Simulation summary

ScAlGa in Cmcm; r²SCAN; formation energy from the elements: -0.57 eV/atom
LaRuIrB2 in I-4m2, on the lattice of LaRuCoB2; GGA-PBEsol; electronic density of states near the Fermi level (within about 0.2 eV): 0.485 states/eV per atom; ħω_p (directional average): 4.638 eV; ωp (basal plane): 4.718 eV; intraband plasma frequency ωp (E ∥ c): 4.474 eV; ρ0λ averaged over transport directions: 11.97 10⁻¹⁶ Ω m²; bulk resistivity × MFP, basal plane: 11.61 10⁻¹⁶ Ω m²